{"formula": "Ti3AlC4", "sg": "Pm-3m", "case": "dilute Lu solute", "xc": "r2SCAN", "solution enthalpy ΔH_sol of lutetium [eV]": -1.44, "solution enthalpy ΔH_sol of Lu at the solid solubility limit [eV]": 0.71, "Lu impurity relaxation volume Ω_rel [Å3]": 8.2}